Calculations on the band of the Si-O stretch of OH bonded to Si (3 modes per cell) at the reacting site after the step O-HfCl3* + MeNH2 → O-HfCl2(NHMe)* + HCl (earlier: HfCl4 binds at O-H and loses Cl as HCl) on α-cristobalite SiO2(101) slab bearing 4.9 single silanols (≡Si-OH) per square nanometer of surface (1.6 nm² per periodic cell) with DFT (PBEsol) (remark: not checked against measurements; another conformer than in r2SCAN+rVV10; the product may have lower forms) yield an IR intensity per cell from the dynamic dipole normal to the surface of 75 km/mol.
With DFT (PBEsol), we obtain for the band of the rock of SiH2 bonded to Ge and Si (mixed with the rock of SiH3 bonded to Si; one mode per cell) at the reacting site after the step Si2H6(g) → Si2H5* + H* (at two bonded surface atoms (bare Si and bare Ge)) on otherwise H-covered Si(110) (1.3 nm² cell) (remark: not checked against measurements; the product may have lower forms; less sure, as it couples to atoms that were held; rough, from few k-points) an infrared intensity per cell, sum of the two in-plane polarizations of 4.1 km/mol.